Simulation summary

| Crystal | Symmetry | Case | Theory | Remark | Result |
|---|---|---|---|---|---|
| ZnInGaO₄ | R3m | fluorine-on-oxygen substitution (FO), ordered model, O site with 1 Ga and 3 Zn neighbors, q = +1, without phonon-carrier scattering, isotropic average | PBEsol (partly with r2SCAN force constants) + T-matrix and Boltzmann transport | the same calculation in r2SCAN missed its lab check on dopants that give free carriers; the defect's scattering is probably a little low; the real, disordered material conducts heat much less well | lattice contribution to the thermal conductivity at 300 K with 1 × 10¹⁷ defects per cm³ 23.2 W/m-K; κL at 300 K with 1 × 10¹⁸ defects/cm³ 23.2 W/m-K; κ_lat(300 K) at a defect concentration of 1×10¹⁹ cm⁻³ 22.7 W/m-K; lattice thermal conductivity (LTC) with 1 × 10^20 defects/cm^3 at T = 300 K 20.2 W/m-K; lattice thermal conductivity at 300 K for a defect concentration of 1 × 10²¹ cm⁻³ 13.6 W/m-K |
| AlN | - | lithium-on-aluminum substitution (LiAl), q = -2, defect density 1×10²⁰ cm⁻³, without phonon-carrier scattering, orientational average | PBEsol (partly with r2SCAN force constants) + T-matrix and Boltzmann transport | the same calculation in r2SCAN missed its lab check on dopants that give free carriers | lattice thermal conductivity κL at 300 K in the mass-only approximation for defect scattering 259 W/m-K |
| GaAs | - | tellurium-on-arsenic substitution (TeAs), defects of charge +1, ignoring scattering from mobile carriers | PBEsol (partly with r2SCAN force constants) + T-matrix and Boltzmann transport | the same calculation in r2SCAN missed its lab check on dopants that give free carriers; the defect's scattering is probably a little low | lattice contribution to the thermal conductivity at 300 K with 1 × 10¹⁷ defects per cm³ 35.9 W/m-K; κL at 300 K with 1 × 10¹⁸ defects/cm³ 35.8 W/m-K; κ_lat(300 K) at a defect concentration of 1×10¹⁹ cm⁻³ 34.4 W/m-K; lattice thermal conductivity (LTC) with 1 × 10^20 defects/cm^3 at T = 300 K 27.2 W/m-K; lattice thermal conductivity at 300 K for a defect concentration of 1 × 10²¹ cm⁻³ 14.3 W/m-K |
| cassiterite (SnO₂) | - | iron at an interstitial site (Feᵢ), q = +3, S = 5/2, n_def = 1×10²⁰ cm⁻³, without phonon–carrier scattering, orientational average | HSE06 (partly with r2SCAN force constants) + T-matrix and Boltzmann transport | the same calculation in r2SCAN missed its lab check on dopants that give free carriers; the defect's scattering is probably a little low; leaves out scattering by the defect's spin or reorientation | lattice thermal conductivity at 300 K with defect scattering from force-constant changes only (defect mass neglected) 26.5 W/m-K |
| 4H-SiC | - | beryllium-on-silicon substitution (BeSi), 4H, hex. Si site, net charge -2, excl. free-carrier scattering, orientation avg. | PBEsol (partly with r2SCAN force constants) + T-matrix and Boltzmann transport | the same calculation in r2SCAN missed its lab check on dopants that give free carriers; the defect's scattering is probably a little low; the change in the bonds probably reaches beyond the atoms calculated | lattice contribution to the thermal conductivity at 300 K with 1 × 10¹⁷ defects per cm³ 425 W/m-K; κL at 300 K with 1 × 10¹⁸ defects/cm³ 424 W/m-K; κ_lat(300 K) at a defect concentration of 1×10¹⁹ cm⁻³ 411 W/m-K; lattice thermal conductivity (LTC) with 1 × 10^20 defects/cm^3 at T = 300 K 332 W/m-K; lattice thermal conductivity at 300 K for a defect concentration of 1 × 10²¹ cm⁻³ 173 W/m-K |
| α-Al2O3 | R-3c | Sb on Al's site, charge +2, no free-carrier scattering, 1e20 defects/cm³, averaged over directions | HSE06 (partly with r2SCAN force constants) + T-matrix and Boltzmann transport | the same calculation in r2SCAN missed its lab check on dopants that give free carriers | lattice thermal conductivity κL at 300 K in the mass-only approximation for defect scattering 28.7 W/m-K |
| cubic BAs | - | indium-on-boron substitution (InB), charge state 0, 1×10²⁰ defects per cm³ | r2SCAN + T-matrix and Boltzmann transport | this method missed its lab check | lattice thermal conductivity at 300 K with a boundary scattering length of 20 nm 17.8 W/m-K; lattice thermal conductivity at 300 K with a boundary scattering length of 100 nm 44.0 W/m-K; lattice thermal conductivity at 300 K with a boundary scattering length of 1000 nm 78.3 W/m-K |
| m-HfO₂ | - | scandium-on-hafnium substitution (ScHf), q = -1, without phonon-carrier scattering, orientational average | HSE06 (partly with r2SCAN force constants) + T-matrix and Boltzmann transport | the same calculation in r2SCAN missed its lab check on dopants that give free carriers; the defect's scattering is probably a little low; the host's anharmonic force constants fit less well than usual | lattice contribution to the thermal conductivity at 300 K with 1 × 10¹⁷ defects per cm³ 13.1 W/m-K; κL at 300 K with 1 × 10¹⁸ defects/cm³ 13.0 W/m-K; κ_lat(300 K) at a defect concentration of 1×10¹⁹ cm⁻³ 13.0 W/m-K; lattice thermal conductivity (LTC) with 1 × 10^20 defects/cm^3 at T = 300 K 12.2 W/m-K; lattice thermal conductivity at 300 K for a defect concentration of 1 × 10²¹ cm⁻³ 8.98 W/m-K |
| beta-Ga2O3 | C2/m | Y on Ga's site, octahedral Ga site, neutral, 1e20 defects/cm³, averaged over directions | r2SCAN + T-matrix and Boltzmann transport | this method missed its lab check | lattice thermal conductivity κL at 300 K in the mass-only approximation for defect scattering 18.6 W/m-K; lattice thermal conductivity at 300 K with defect scattering from force-constant changes only 15.6 W/m-K |
| AlAs | - | beryllium-on-aluminum substitution (BeAl), q = -1, defect density 1×10²⁰ cm⁻³, without phonon-carrier scattering | PBEsol (partly with r2SCAN force constants) + T-matrix and Boltzmann transport | the same calculation in r2SCAN missed its lab check on dopants that give free carriers; the defect's scattering is probably a little low | lattice thermal conductivity at 300 K with a boundary scattering length of 20 nm 7.34 W/m-K; lattice thermal conductivity at 300 K with a boundary scattering length of 100 nm 17.7 W/m-K; lattice thermal conductivity at 300 K with a boundary scattering length of 1000 nm 37.6 W/m-K |
| MgO | - | arsenic-on-magnesium substitution (AsMg), defects of charge +3, ignoring scattering from mobile carriers | HSE06 (partly with r2SCAN force constants) + T-matrix and Boltzmann transport | the same calculation in r2SCAN missed its lab check on dopants that give free carriers; the defect's scattering is probably a little low | lattice contribution to the thermal conductivity at 300 K with 1 × 10¹⁷ defects per cm³ 54.8 W/m-K; κL at 300 K with 1 × 10¹⁸ defects/cm³ 54.6 W/m-K; κ_lat(300 K) at a defect concentration of 1×10¹⁹ cm⁻³ 52.6 W/m-K; lattice thermal conductivity (LTC) with 1 × 10^20 defects/cm^3 at T = 300 K 40.6 W/m-K; lattice thermal conductivity at 300 K for a defect concentration of 1 × 10²¹ cm⁻³ 19.7 W/m-K |
| zinc-blende BP | F-43m | Sb on B's site, charge +1, 1 unpaired electron, no free-carrier scattering | HSE06 (partly with r2SCAN force constants) + T-matrix and Boltzmann transport | the same calculation in r2SCAN missed its lab check on dopants that give free carriers; leaves out scattering by the defect's spin or reorientation; rough, as it's largely extrapolated to long waves; from a small supercell, whose images affect the defect strongly | lattice thermal conductivity at 300 K for a defect concentration of 1 × 10²¹ cm⁻³ 37.3 W/m-K |
| C | Fd-3m | Ce on C's site, charge +2, no free-carrier scattering | PBEsol (partly with r2SCAN force constants) + T-matrix and Boltzmann transport | the same calculation in r2SCAN missed its lab check on dopants that give free carriers; from a small supercell, whose images affect the defect strongly | lattice contribution to the thermal conductivity at 300 K with 1 × 10¹⁷ defects per cm³ 2280 W/m-K; κL at 300 K with 1 × 10¹⁸ defects/cm³ 2060 W/m-K; κ_lat(300 K) at a defect concentration of 1×10¹⁹ cm⁻³ 1270 W/m-K; lattice thermal conductivity (LTC) with 1 × 10^20 defects/cm^3 at T = 300 K 369 W/m-K |
| zinc blende GeSi | - | rhenium-on-silicon substitution (ReSi), ordered cell, defect charge -1, defect density 1e20 cm⁻³, scattering by free carriers not included | PBEsol (partly with r2SCAN force constants) + T-matrix and Boltzmann transport | the same calculation in r2SCAN missed its lab check on dopants that give free carriers; the real, disordered material conducts heat much less well | lattice thermal conductivity at 300 K with a boundary scattering length of 20 nm 6.99 W/m-K; lattice thermal conductivity at 300 K with a boundary scattering length of 100 nm 13.3 W/m-K; lattice thermal conductivity at 300 K with a boundary scattering length of 1000 nm 21.0 W/m-K |
| GaN | - | hydrogen at an interstitial site (Hᵢ), q = +1, defect density 1×10²⁰ cm⁻³, without phonon-carrier scattering | PBEsol (partly with r2SCAN force constants) + T-matrix and Boltzmann transport | the same calculation in r2SCAN missed its lab check on dopants that give free carriers; the defect's scattering is probably a little low; rough, as an atom is too loosely held to be harmonic | lattice thermal conductivity perpendicular to the c axis at 300 K 98.4 W/m-K; lattice thermal conductivity along the c axis at 300 K 74.0 W/m-K |
| zinc blende BN | - | ruthenium-on-boron substitution (RuB), q = +1, defect density 1×10²⁰ cm⁻³, without phonon-carrier scattering | PBEsol (partly with r2SCAN force constants) + T-matrix and Boltzmann transport | the same calculation in r2SCAN missed its lab check on dopants that give free carriers; from a small supercell, whose images affect the defect strongly | lattice thermal conductivity κL at 300 K in the mass-only approximation for defect scattering 343 W/m-K |
| bixbyite In₂O₃ | Ia-3 | molybdenum-on-indium substitution (MoIn), In site with C2 symmetry, charge state +3, free-carrier scattering neglected, defect concentration 1 × 10²⁰ cm⁻³ | PBEsol (partly with r2SCAN force constants) + T-matrix and Boltzmann transport | the same calculation in r2SCAN missed its lab check on dopants that give free carriers; the defect's scattering is probably a little low | lattice thermal conductivity at 300 K with defect scattering from force-constant changes only 10.2 W/m-K |
| β-Si₃N₄ | - | lanthanum-on-silicon substitution (LaSi), 1E20 defects/cm3 of charge -1, La shifted off its lattice site (interstitial-like, adjacent vacancy), no phonon scattering by carriers, direction-averaged | r2SCAN + T-matrix and Boltzmann transport | this method missed its lab check on dopants that give free carriers; the defect's scattering is probably a little low; this method makes the pure crystal's conductivity far too high | lattice thermal conductivity at 300 K with a boundary scattering length of 20 nm 14.9 W/m-K; lattice thermal conductivity at 300 K with a boundary scattering length of 100 nm 25.2 W/m-K; lattice thermal conductivity at 300 K with a boundary scattering length of 1000 nm 36.6 W/m-K |
| InAs | - | oxygen-on-arsenic substitution (OAs), q = +1, defect density 1×10²⁰ cm⁻³, without phonon-carrier scattering | HSE06 (partly with r2SCAN force constants) + T-matrix and Boltzmann transport | the same calculation in r2SCAN missed its lab check on dopants that give free carriers; the defect's scattering is probably a little low | lattice thermal conductivity at 300 K with a boundary scattering length of 20 nm 2.59 W/m-K; lattice thermal conductivity at 300 K with a boundary scattering length of 100 nm 4.51 W/m-K; lattice thermal conductivity at 300 K with a boundary scattering length of 1000 nm 6.65 W/m-K |